DFT results

* W3MoCrN5 (space group P3m1, no. 156), Sn-on-Mo substitution, on 1 of 4 sublattice sites: SevenNet-0 (machine-learned potential) ΔE_sub 2.6 eV
* Re3CdGe2 (space group P6/mmm): DFT-HSE06 single-crystal elastic constant C33 350.7 GPa, single-crystal elastic constant C44 59.49 GPa, isotropic Poisson ratio (VRH) 0.304, longitudinal sound speed in the polycrystalline material 5.067 km s⁻¹, transverse elastic wave velocity in the polycrystal 2.689 km s⁻¹, Debye temperature from elastic constants 343.0 K
* CuCd2AlSe4 (space group I-4): DFT-PBEsol heat of formation -0.6 eV atom⁻¹
* In8P5As3 (space group P3m1, no. 156), neutral In vacancy (site 2 of 8), 48-atom cell, chemical potentials of the pure elements: DFT-PBEsol formation energy E_f 3.3 eV
* Pd5S2 (space group C2/c), (001) surface, 8.0 Å film: DFT-r2SCAN surface energy γ 0.8 J m-2
* CdCN2 (space group R-3m, no. 166), (11-20) facet, t_film = 5.3 Å: sX-LDA calculated bandgap energy 2.8 eV
* Ti5Mn4Fe (space group P4/mmm, no. 123), (1 0 1) facet, t_film = 11.5 Å: DFT-PBEsol magnetic moment 0.4 μ_B/atom
* Na2CdSnCl6 (space group R3, no. 146): DFT-HSE06 calculated largest energy gap near the Fermi level 3.693 eV, calculated energy of the lowest unoccupied state relative to the highest occupied state 3.693 eV
* Be2SeTe (space group I-42d, no. 122), (1 1 0) facet, t_film = 7.6 Å: PBEsol+D3 (remark: doubtful: it includes the strain energy of another functional's geometry) surface energy γ 0.7 J m-2
* CsBaIrH6 (space group F-43m, no. 216), (1 1 0) facet, t_film = 5.8 Å: WC (remark: doubtful: it includes the strain energy of another functional's geometry) surface energy γ 0.2 J m-2
* AlBAs2 (space group R3m), (11-20) surface, 9.2 Å film: DFT-HSE06 calculated bandgap energy 1.1 eV
* ZnO2 (space group Pa-3), Cd substituting for Zn, 1 in 16: rev-vdW-DF2 (remark: doubtful: it includes the strain energy of another functional's geometry) ΔE_sub 1.0 eV
* Ba2CuAuO4 (space group P4/mmm), neutral Cu interstitial, 32-atom cell: DFT-PBEsol (remark: doubtful) net magnetic moment of the simulation cell (spin only) 0.000 μB
* Pd4Ni2Ge2Si (space group Amm2, no. 38): PET-OMat-S (machine-learned potential) VRH shear modulus G 51.50 GPa, aggregate Young's modulus Y (VRH) 139.8 GPa, isotropic Poisson ratio (VRH) 0.357, longitudinal sound speed in the polycrystalline material 4.948 km s⁻¹, transverse elastic wave velocity in the polycrystal 2.333 km s⁻¹, Debye temperature from elastic constants 324.6 K
* RuCu, thin (11-20)-oriented layer, ≈8 Å thick, Ru → Ir substitution at the outermost Ru sites: PBEsol+DMFT (remark: doubtful: differences from other cells or methods may come from unequal k-meshes, smearings or other settings) quasiparticle mass enhancement 1/Z 1.209
* Hf3Ti3CoSb2 (space group P-62m, no. 189): optB88-vdW volume per atom 19 Å3/atom